Calculated properties

Formula; Space group; Theory; Net moment [μB per atom]
Ca2MnCrN4; Pmmn; r2SCAN; 0.00